Computed values

When the recoil ejection of CuO from the surface of clean Cu(111) + 4.6 O/nm² (whole CuO group kicked away from the surface along its normal, ligands shared with neighbours included, 9 Cu-Cu and 2 O-Cu surface bonds, Cu 1.10 Å below the topmost atom, 0.66 nm² slab cell at 0 K, single trajectory, 7.869 eV recoil) is calculated with r2SCAN molecular dynamics, the normal translational energy of CuO at t = 128.42 fs is 0.77 eV and the normal translational energy of CuO at t = 180.31 fs is 0.22 eV.